Simulation summary

With r2SCAN, we obtain for V2Fe3Pt3 (P4/mmm, No. 123) (remark: the magnetic order is undecided) a net magnetic moment of 0.00 μB per atom.
Calculations on ZrGa8C7 (R-3m, No. 166) with HSE06 yield a net magnetic moment of 0.00 μB per atom.
With r2SCAN+rVV10, we obtain for BaMg2Si2O7 (Cmcm, No. 63) a net magnetic moment of 0.00 μB per atom.
Calculations on YAsTe (Pnma, No. 62) with r2SCAN+D4 yield a net magnetic moment of 0.00 μB per atom.
Calculations on Hf2GaN (P63/mmc) with PBEsol yield a net magnetic moment of 0.00 μB per atom.
Calculations on Ti6In2O (C2/m, No. 12) with r2SCAN yield a net magnetic moment of 0.00 μB per atom.
With HSE06, we obtain for Sr8Cu16O15Se (Fmm2, No. 42) a net magnetic moment of 0.00 μB per atom.
With r2SCAN, we obtain for Ni3Ir2 (R-3m) a net magnetic moment of 0.72 μB per atom.
Calculations on Li2NiO2 (P-3m1, No. 164) with r2SCAN+U yield a net magnetic moment of 0.00 μB per atom.
Calculations on 3R-Lu2CCl2 with HSE06+D3 yield a net magnetic moment of 0.00 μB per atom.
Calculations on LuSc15In16S48 (P1, No. 1) with HSE06+D3 yield a net magnetic moment of 0.00 μB per atom.
With r2SCAN, we obtain for BiZn24V15O64 (Cm) a net magnetic moment of 0.00 μB per atom.
Calculations on YFe2Ga (Pmma, No. 51) with r2SCAN yield a net magnetic moment of 1.07 μB per atom.
With r2SCAN, we obtain for CaRh3Ge2 (P6/mmm) a net magnetic moment of 0.00 μB per atom.
Calculations on Pt7Cu (Fm-3m, No. 225) with r2SCAN yield a net magnetic moment of 0.00 μB per atom.
Calculations on In4GeSb4 (I4/m) with r2SCAN+rVV10 yield a net magnetic moment of 0.00 μB per atom.